The reaction Ga-O + CH3OH → Ga-OCH3 + H-O of one molecule with one Ga-O bond in InGaZnO₄ with an amorphous structure (for cleavage of an individual 1.91 Å Ga–O bond chosen for a low-lying transition state, target Ga bearing 5 O, departing O shared by 2 Ga and 1 In at 104° and 105° to that bond) was studied in r²SCAN on r²SCAN+rVV10 geometries (remark: barely checked against measurements; a learned potential made the glass; other bonds change too; probably about 0.2 eV too low, to judge by coupled cluster on molecules; the search is unsure in glasses with a metal), where its transition-state energy relative to the gas-phase molecule and pristine glass equals 1.12 eV. The reaction Sn-O + H2O → Sn-OH + H-O of one molecule with one Sn-O bond in SnO₂ with an amorphous structure (attack on Sn bonded to 7 O, cleaving one typical 2.22 Å bond to O that links 3 Sn, at 113° and 139° to that bond) was studied in PBE0-D3(BJ) on r²SCAN+rVV10 geometries (remark: barely checked against measurements; a learned potential made the glass; probably about 0.2 eV too low, to judge by coupled cluster on molecules; the search is unsure in glasses with a metal; the attacked bond doesn't fully break), where its transition-state energy relative to the gas-phase molecule and pristine glass equals 2.08 eV. The etch step (*O)3SiF + Cl(g) → (*O)2SiClF + *O• (Cl• breaking the Si-O back bond, from the Si side) on amorphous SiO2 with 4.1 F per nm² (at a site where one Si atom starts bonded to F at 1.56, O at 1.61, O at 1.62, O at 1.63 Å, 1.45 nm² cell) was studied in HSE06-D3(BJ)//r²SCAN+rVV10 (remark: this method missed its lab check on barriers; one patch of a glass that a learned potential made; one site of one small amorphous model; semilocal DFT tends to lower or remove radicals' barriers; the surface is metastable, as it has a lower form; without the halogen atom's spin-orbit coupling), where its transition-state energy relative to the separated reactants equals 0.97 eV. Within PBE0-D3(BJ) on r²SCAN+rVV10 geometries, the reaction Si-O + H2S → Si-SH + H-O of one molecule with one Si-O bond in amorphous SiOCN with 11 at.% H (Si₄₀O₄₀N₁₈C₁₀H₁₄ model) (minimum encountered when sampling such bonds) (remark: barely checked against measurements; the glass is a bond-switching model; probably about 0.2 eV too low, to judge by coupled cluster on molecules) is found to have a transition-state energy relative to the gas-phase molecule and pristine glass of 0.90 eV.